Li3Ag2Al3Se6Br2 in I-43m | r²SCAN+rVV10 (remark: with most of the surface rearranged) | area-weighted mean surface energy from the Wulff construction: 0.54 J/m^2 | equilibrium morphology flatness: 1 | degree of elongation of the equilibrium particle shape: 1 | equilibrium morphology sphericity: 0.92 | E_form (5 nm NP): -0.964 eV/atom
magnesium oxide | r²SCAN's bands and phonons, by Fröhlich's formula | dimensionless Fröhlich carrier–phonon coupling (greater of α_e and α_h, r²SCAN phonons): 3.9
magnesium orthosilicate in R-3 | a search for surface states (r²SCAN) | computed band gap of the surface at the semilocal level: 4.31 eV
Bi₂Te in P-3m1 | r²SCAN+D4 | ρ: 8.53 g/cc | DOS(E_F): 0.042 per eV per atom
Ba₂HfZrN₄ in P4/nmm | DFT (r2SCAN) | cell volume per atom: 18.1 Å³ per atom
Rb₂HgCd₂Te₄ in Ibam | r²SCAN+rVV10 | magnetic moment: 0.00 μ_B/atom
MgZnSi₂N₄ in Pc | hybrid DFT (HSE06) | magnetic moment: 0.00 μ_B/atom
BaSrIr in F-43m | r²SCAN+rVV10 | E_f: -0.11 eV/atom
tantalum ditelluride in C2/m | rev-vdW-DF2 | ρ: 9.16 g/cc | energy relative to the most stable decomposition products: 17 meV/atom | DOS(E_F): 0.48 per eV per atom; vs measured: TaTe2 (phase not stated): density 9.4 g/cm³ (monoclinic)
Ga₂Si₂O₇ in Fdd2 | DFT (r2SCAN) | cell volume per atom: 10.8 Å³ per atom
HfV₃O₉ in Cc | r²SCAN+U | E_f: -2.69 eV/atom
KBa₃Cu₈S₈ in C2/m | DFT (r2SCAN) | E_f: -1.02 eV/atom
KBaSnTaO₆ in F-43m | hybrid DFT (HSE06) | E_f: -2.51 eV/atom
Bi₄Se₃S₃ in Pmc2₁ | hybrid DFT (HSE06) | computed band-gap energy: 1.68 eV
chalcopyrite ZnSnP2 in I-42d | hybrid DFT (HSE06) | computed minimum vertical gap between the valence and conduction bands: 1.68 eV; vs measured: band gap 1.66 eV
Cu₂MgSiTe₄ (001) in I-42m | r²SCAN+rVV10 | γ_surf: 0.45 J/m^2
Sc2BO in Cmcm, (101) surface | DFT (r2SCAN) | work function Φ: 2.81 eV
Cu₃Ge₂Ta₂O₁₂ in Pn-3 | r²SCAN+U (remark: the magnetic order is undecided) | magnetic moment: 0.00 μ_B/atom
GeSi₁₄C₁₅ in Cm | hybrid DFT (HSE06) | computed band-gap energy: 2.80 eV
Na₂BiCu₄O₈ in P2₁/c | DFT (r2SCAN) | cell volume per atom: 12.4 Å³ per atom
Hf2ReRh in P4/mmm | DFT (r2SCAN) | cell volume per atom: 17.3 Å³ per atom
LiBeSb in P4/nmm | DFT (r2SCAN) | E_f: -0.29 eV/atom
Ge₄Te₃Se₄ in P-1 | r²SCAN+rVV10 | rigidity modulus: 13 GPa | elastic modulus: 32 GPa
SrCo7Si3 in P4/nmm | DFT (r2SCAN) | rigidity modulus: 47 GPa | elastic modulus: 114 GPa